First-principles data

Compound, Space group, System, Functional, Remark, Result
ferroelectric orthorhombic HfO2, -, "F_O-Y_Hf associate, -1 charge state, spin-1/2, at the O site with 3 Hf neighbors at an average distance of 2.10 Å, near-C1 symmetry", DD-PBE0 on HSE06 geometries, this charge is never the stable one; the electron may be partly the host's own, total spin-up minus spin-down population of the F atoms 0.01 electrons; total spin-up minus spin-down population of the Hf atoms 0.63 electrons; total spin-up minus spin-down population of the O atoms 0.36 electrons; total spin-up minus spin-down population of the Y atoms 0.00 electrons
ordered Hf0.5Zr0.5O2, "Pc, #7", "F_O-Y_Zr associate, polar orthorhombic, layer-by-layer Hf/Zr ordering on (001), defect charge -1, total spin 1/2, O site (nearest neighbors: 1 Hf + 2 Zr, avg. 2.11 Å), defect point group ≈ C1", PBEsol on HSE06 geometries, this charge is never the stable one, total spin-up minus spin-down population of the F atoms 0.01 electrons; total spin-up minus spin-down population of the Hf atoms 0.14 electrons; total spin-up minus spin-down population of the O atoms 0.30 electrons; total spin-up minus spin-down population of the Y atoms 0.00 electrons; total spin-up minus spin-down population of the Zr atoms 0.55 electrons
cassiterite (O2Sn), -, "F_O-N_O associate, spin-1/2 center with charge +1 and roughly C_2v symmetry", DD-PBE0 on HSE06 geometries, -, total spin-up minus spin-down population of the F atoms 0.00 electrons; total spin-up minus spin-down population of the N atoms 0.94 electrons; total spin-up minus spin-down population of the O atoms 0.09 electrons; total spin-up minus spin-down population of the Sn atoms -0.02 electrons
rock-salt MgO, -, "F_O-F_O associate, charge +1, spin 1/2, about D2h symmetry", DD-PBE0 on HSE06 geometries, this charge is never the stable one, total spin-up minus spin-down population of the F atoms 0.21 electrons; total spin-up minus spin-down population of the Mg atoms 0.53 electrons; total spin-up minus spin-down population of the O atoms 0.26 electrons